DFT results

A Ga atom (with a share of the trapped electrons; neighbours O at 1.88, 1.88, 2.08 and 2.14 Å; nearest metal In at 2.71 Å; 1.79 Å from the defect) at an O vacancy with one H 2.3 Å away (charge -1; as H on metal; the missing O was bonded to 3 In and 1 Ga; the metals nearest to the vacant site are Ga at 1.8 Å, In at 2.1 Å, In at 2.3 Å, In at 2.7 Å and Zn at 3.0 Å) in amorphous In-Ga-Zn oxide (In:Ga:Zn = 3:1:2) was studied in HSE06 on r²SCAN geometries (remark: such values missed their lab check; a learned potential made the glass; the structure isn't a minimum in HSE06; it may ionize in a larger cell; metals trap two of the electrons, and in HSE06 such forms are almost never as stable as charge +1; the sign means little, as η is near 1), where its ⁷¹Ga quadrupole coupling C_Q (eQV_zz/h) equals -19.6 MHz and its η (EFG) equals 0.92.
A Ga atom (bonded to 4 O; 3.00 Å from the defect) at an O vacancy with one H 2.4 Å away (charge -1; as H on metal; the missing O was bonded to 3 Ga; the metals nearest to the vacant site are Ga at 1.5 Å, Ga at 1.7 Å, Ga at 2.1 Å, Ga at 3.1 Å and Zn at 3.4 Å) in amorphous GaZnO_x (Ga/Zn = 5/1) was studied in LAK on r²SCAN geometries (remark: such values missed their lab check; a learned potential made the glass; metals trap two of the electrons), where its ⁷¹Ga quadrupole coupling C_Q (eQV_zz/h) equals -18.7 MHz.
Within HSE06 on r²SCAN geometries, a Ga atom (bonded to 6 O; 3.11 Å from the defect) at interstitial H (charge -1; as a hydroxyl; nearest metals Ga at 2.5 Å, Ga at 2.5 Å, Ga at 2.8 Å, Ga at 2.9 Å and Ga at 3.1 Å) in a-Ga$_2$O$_3$ (remark: such values missed their lab check; a learned potential made the glass; metals trap two of the electrons) is found to have a ⁷¹Ga quadrupole coupling C_Q (eQV_zz/h) of 19.7 MHz.
A Ga atom (bonded to 4 O at 1.80 to 1.90 Å) in amorphous In-Ga-Zn oxide (In:Ga:Zn = 5:1:3) (defect-free, quenched sample 6) was studied in HSE06 on r²SCAN geometries (remark: such values missed their lab check; a learned potential made the glass), where its ⁷¹Ga quadrupole coupling C_Q (eQV_zz/h) equals -21.2 MHz.
Within LAK on r²SCAN geometries, a Ga atom (bonded to 4 O; 2.08 Å from the defect) at an O vacancy (charge +2; the missing O was bonded to 2 In and 2 Ga; nearest metals In at 1.8 Å, Ga at 2.1 Å, In at 2.2 Å, Ga at 2.6 Å and Ga at 3.4 Å) in amorphous InGaO_x (In/Ga = 2/1) (remark: such values missed their lab check; a learned potential made the glass; includes a lasting rearrangement of the glass; the sign means little, as η is near 1) is found to have a ⁷¹Ga quadrupole coupling C_Q (eQV_zz/h) of 21.2 MHz.
Within LAK on r²SCAN geometries, a Ga atom (bonded to 4 O; to 5 O without the defect; 2.52 Å from the defect) at an O vacancy (charge +2; the missing O was bonded to 2 Ga and 2 Zn; nearest metals Ga at 1.7 Å, Zn at 2.1 Å, Ga at 2.5 Å, Zn at 2.7 Å and Ga at 3.1 Å) in a-InGaZnO$_4$ (low density, 4.75 g/cc) (remark: such values missed their lab check; a learned potential made the glass; includes a lasting rearrangement of the glass) is found to have a ⁷¹Ga quadrupole coupling C_Q (eQV_zz/h) of -8.3 MHz.
A Ga atom (bonded to 5 O at 1.86 to 2.04 Å) (the higher in coupling of 2 such) in amorphous oxide with a metal composition of In:Ga:Zn = 1:4:1 (defect-free, quenched sample 4) was studied in HSE06 on r²SCAN geometries (remark: such values missed their lab check; a learned potential made the glass), where its ⁷¹Ga quadrupole coupling C_Q (eQV_zz/h) equals 22.6 MHz.
Within r2SCAN, a Ga atom (bonded to 4 O at 1.81 to 1.86 Å) in amorphous InGaO_x (In/Ga = 1/5) (defect-free, quenched sample 5) (remark: such values missed their lab check; a learned potential made the glass; the sign means little, as η is near 1) is found to have a ⁷¹Ga quadrupole coupling C_Q (eQV_zz/h) of -20.3 MHz and a η (EFG) of 0.97.
Within HSE06 on r²SCAN geometries, a Ga atom (bonded to 5 O; 3.25 Å from the defect) at an O vacancy holding two H (charge 0; as two H on metals; the missing O was bonded to 4 Zn; nearest metals Zn at 1.6 Å, Zn at 1.8 Å, Zn at 2.3 Å, Zn at 2.6 Å and Zn at 3.4 Å) in amorphous GaZnO_x (Ga/Zn = 1/2) (remark: such values missed their lab check; a learned potential made the glass) is found to have a ⁷¹Ga quadrupole coupling C_Q (eQV_zz/h) of 26.9 MHz.
Within r2SCAN, a Ga atom (bonded to 5 O at 1.89 to 1.97 Å) in amorphous oxide with a metal composition of In:Ga:Zn = 1:2:1 (defect-free, quenched sample 7) (remark: such values missed their lab check; a learned potential made the glass) is found to have a ⁷¹Ga quadrupole coupling C_Q (eQV_zz/h) of -9.8 MHz and a η (EFG) of 0.63.
A Ga atom (bonded to 6 O; 3.99 Å from the defect) at interstitial H (charge -1; as H on metal; nearest metals Ga at 1.5 Å, Ga at 1.9 Å, Ga at 2.8 Å, In at 3.0 Å and Ga at 3.1 Å) in amorphous In-Ga oxide (In:Ga = 1:2) was studied in LAK on r²SCAN geometries (remark: such values missed their lab check; a learned potential made the glass; usually not the lowest form at this charge), where its ⁷¹Ga quadrupole coupling C_Q (eQV_zz/h) equals -23.9 MHz.
Within r2SCAN, a Ga atom (bonded to 5 O; to 4 O without the defect; 2.36 Å from the defect) at interstitial H (charge -1; as a hydroxyl; nearest metals Ga at 2.4 Å, Ga at 2.5 Å, Zn at 2.5 Å, In at 2.7 Å and In at 2.7 Å) in amorphous oxide with a metal composition of In:Ga:Zn = 3:2:1 (remark: such values missed their lab check; a learned potential made the glass; it may ionize in a larger cell; metals trap two of the electrons, and in HSE06 such forms are almost never as stable as charge +1; the sign means little, as η is near 1) is found to have a ⁷¹Ga quadrupole coupling C_Q (eQV_zz/h) of -29.0 MHz and a η (EFG) of 0.93.